Task: estimate the MACE-MPA-0 (machine-learned potential) result for Ag4SiSe4 (No. 8).
Answer: formation energy -0.2 eV/atom

Task: estimate the r2SCAN result for a silicon dopant on a carbon site (Si_C) (next to 2 Ge and 2 Sn) in SnGe5C2 (No. 8) (1 out of 8).
Answer: lattice parameter a 12.22 Å, length of lattice vector b 3.758 Å, c lattice constant 6.565 Å, average bond length at the dopant site (4 nearest neighbors) 2.422 Å and volume change per atom 3.817 %

Q: What does DD-RSH-CAM give for cooperite (platinum monosulfide)?
A: The theoretical widest band gap in the vicinity of the Fermi level is 1.695 eV and the theoretical ε(lowest unoccupied) − ε(highest occupied) is 1.695 eV.
In experiments on PtS (P42/mmc), the band gap is 0.64 eV (thermal gap).

Q: What does SCAN+rVV10 give for P substituting for S in Ag2Al2SSe3 (C2) (1 in 4)?
A: The net spin magnetisation per cell is 1 μ_B and the max. atomic spin moment ms is 0.236 μ_B.

Task: estimate the PBEsol result for neutral strontium on the magnesium site (Sr_Mg) (5-fold site) in Sn4GaMg3Sr2 (No. 115) (supercell of 30 atoms).
Answer: mean density of states in a window of roughly ±0.4 eV centred on EF 0.297 states/eV per atom

Q: What does r2SCAN give for a (110)-oriented Zn4Ag3Rh surface (No. 123) (t_film = 8.6 Å)?
A: The mean nearest-neighbour distance is 2.633 Å, the film thickness measured between the outermost atomic centers is 6.634 Å and the shortest interatomic distance is 2.502 Å.

Q: What does HSE06 give for a (0001)-oriented trigonal InNa3Cl6 surface (t_film = 18.5 Å)?
A: The mean nearest-neighbour distance is 2.608 Å, the film thickness measured between the outermost atomic centers is 15.69 Å and the shortest interatomic distance is 2.463 Å.

Task: estimate the HSE06 result for a neutral Hf vacancy (site 2 of 2) in Cu4Hf3Sn4 (I-42m) (33-atom cell, from the pure elements) (remark: doubtful: it includes the strain energy of another functional's geometry).
Answer: defect formation energy 2.9 eV

Task: estimate the r2SCAN result for the (110) surface of SnSeTe (C2/m) (7.6 Å film).
Answer: mean density of states in a window of roughly ±0.2 eV centred on EF 0.393 states/eV per atom

Q: What does PBEsol give for RhFeBaP2 (No. 119)?
A: The mean density of states in a window of roughly ±0.4 eV centred on EF is 0.502 states/eV per atom, the Voigt–Reuss–Hill shear modulus is 59.48 GPa, the isotropic Young's modulus in the Voigt–Reuss–Hill (VRH) scheme is 148.8 GPa, the C11 is 209.2 GPa, the C12 is 77.47 GPa and the C13 is 57.21 GPa.

Q: What does HSE06 give for a (100)-oriented NiMgP surface (No. 129) (t_film = 7.5 Å)?
A: The theoretical band gap is 0.0 eV.

Task: estimate the DD-RSH-CAM result for a neutral oxygen vacancy defect (Vac_O) (site 4 of 6) in LuCa4B3O10 (No. 8) (supercell of 36 atoms).
Answer: theoretical widest band gap in the vicinity of the Fermi level 5.228 eV and theoretical ε(lowest unoccupied) − ε(highest occupied) 5.228 eV

Q: What does PBEsol give for a palladium dopant on a rhodium site (Pd_Rh) (next to 3 Ir and 9 Rh) in Rh4Ir (No. 166) (1 out of 28)?
A: The mean density of states in a window of roughly ±0.4 eV centred on EF is 1.267 states/eV per atom.

Q: What does HSE06 give for a (010)-oriented Al5P4Sb surface (No. 8) (t_film = 7.9 Å)?
A: The surface energy γ is 0.8 J/m².

Task: estimate the PBEsol result for a film with its surfaces parallel to the (001) planes of In2PdSc (film thickness ~11 Å, plane indexed on the ordered lattice, Mg replacing the outermost In atoms).
Answer: mean density of states in a window of roughly ±0.2 eV centred on EF 0.677 states/eV per atom

Task: estimate the r2SCAN result for MoTa2 (No. 123).
Answer: K0 225 GPa

Task: estimate the PBEsol result for a neutral aluminum vacancy defect (Vac_Al) (site 3 of 3) in Al5NiRu5Nb (No. 119) (relative to the pure elements, supercell of 24 atoms).
Answer: defect formation energy 4.2 eV

Task: estimate the HSE06 result for a (100)-oriented PbSr4Se5 surface (No. 87) (t_film = 14.7 Å).
Answer: theoretical band gap 2.5 eV

Task: estimate the r2SCAN result for a (10-10)-oriented Sn2Pd6Si surface (No. 189) (t_film = 18.0 Å).
Answer: work function Φ 4.6 eV

Task: estimate the GW (G₀W₀@r2SCAN) result for a titanium dopant on an indium site (Ti_In) in Al4InP2As3 (No. 119) (1 out of 5) (remark: doubtful).
Answer: theoretical widest band gap in the vicinity of the Fermi level 1.333 eV

Task: estimate the r2SCAN+D3(BJ) result for a (010)-oriented Zn5Pd6Mg surface (No. 65) (t_film = 6.1 Å).
Answer: mean density of states in a window of roughly ±0.2 eV centred on EF 0.425 states/eV per atom

Q: What does r2SCAN give for a (010)-oriented SnZnPSb surface (No. 9) (t_film = 8.4 Å)?
A: The surface energy γ is 0.6 J/m².

Q: What does HISS give for In substituting for Sn in Ni6SnSe2 (Cm) (1 in 4)?
A: The mean density of states in a window of roughly ±0.4 eV centred on EF is 0.362 states/eV per atom.

Q: What does HSE06 give for a (110)-oriented CoIrMo2 surface (No. 123) (t_film = 5.7 Å)?
A: The work function Φ is 4.5 eV.

Task: estimate the HSEsol result for a (100)-oriented GeSc2Te4 surface (No. 119) (t_film = 8.7 Å).
Answer: CBM depth below vacuum 3.9 eV

Q: What does PBE0 give for an aluminum dopant on a gallium site (Al_Ga) in Ga3MnBa (No. 123) (1 out of 18)?
A: The net spin magnetisation per cell is 0.000 μ_B and the max. atomic spin moment ms is 3.255 μ_B.

Task: estimate the r2SCAN+D3(BJ) result for P substituting for Se (site 1 of 2) in Mo2S3Se (R3m) (1 in 6) (remark: doubtful).
Answer: net spin magnetisation per cell 0.000 μ_B and max. atomic spin moment ms 0.000 μ_B

Task: estimate the HSE06 result for a (0001)-oriented Fe3Mn surface (No. 194) (t_film = 7.8 Å) (remark: doubtful: it includes the strain energy of another functional's geometry).
Answer: surface energy γ 1.8 J/m²

Q: What does RS-DDH give for KSnFBr2 (P21/m)?
A: The theoretical widest band gap in the vicinity of the Fermi level is 4.546 eV and the theoretical ε(lowest unoccupied) − ε(highest occupied) is 4.546 eV.

Task: estimate the r2SCAN result for a selenium dopant on a phosphorus site (Se_P) in La8As3P3N (No. 166) (1 out of 6).
Answer: substitution energy E_sub -1.0 eV

Q: What does r2SCAN+SOC give for a (100)-oriented Ir2SrGe2 surface (No. 139) (t_film = 6.3 Å)?
A: The surface energy γ is 1.4 J/m².

Task: estimate the HSE06 result for a neutral copper self-interstitial (Cu_i) in Mn2CuGe2 (No. 51) (relative to the pure elements, supercell of 30 atoms) (remark: doubtful: it includes the strain energy of another functional's geometry).
Answer: defect formation energy 0.0 eV